InGa5Te3Se3 in Cm, +0.5% biaxial strain in the (001) plane by M06-SX -> theoretical lowest direct band-gap energy E_dir 1.800 eV
MgZrIrCo in P-43m by PBEsol (remark: doubtful) -> ΔE vs. F-43m order 22.85 meV/atom
Ca2AuO2I in #166 by r2SCAN -> harmonic average of the effective mass of holes over crystal directions 0.587 m_0, Hill-averaged shear modulus G_H 23.20 GPa, Hill Young's modulus E_H 61.42 GPa, C11 99.67 GPa, C12 45.16 GPa
Ti2Rh2Co2ZnAl in #115 by PBEsol -> lowest zone-centre optic mode frequency (negative when imaginary) 130.5 cm⁻¹
PdCo2PtGe2 in #38, P = 4.5 GPa by HSE06 -> DOS near E_F (about ±0.4 eV) 0.270 states/eV per atom, maximum local spin moment 1.766 μ_B
ordered In0.75Ga0.25Se in #156, under uniaxial strain of -2.4% in the [11-20] direction by GLLB-SC -> harmonic average of the effective mass of holes over crystal directions 0.264 m_0
YScInN3 in Imm2, -0.75% uniaxial strain along [001] by PBEsol -> maximum first-shell bond length around scandium 2.353 angstrom, average lateral strain 0.179 %
Mn2SiSe4 in #121 by LDA -> electron band mass 1.02 m_0
La3Zr3Pd8 in R3 by PET-OMAD-S (machine-learned potential) -> C44 8.96 GPa, isotropic Poisson ratio (VRH) 0.443, v_L (polycrystal) 3.464 km s⁻¹, transverse elastic wave velocity in the polycrystal 1.105 km s⁻¹, Debye temperature Θ_D from the average sound velocity 137.6 K
Ti4Pt5Pd in #123 by PBEsol -> C33 354.7 GPa, C44 110.7 GPa, isotropic Poisson ratio (VRH) 0.324, v_L (polycrystal) 4.889 km s⁻¹, transverse elastic wave velocity in the polycrystal 2.496 km s⁻¹, Debye temperature Θ_D from the average sound velocity 338.2 K
Fe4Pt4Ni in #139, P = 16 GPa by r2SCAN -> magnetization M 1.57 μ_B/atom
HfRh3B in #221 by WC -> atomic volume 13.7 Å^3/atom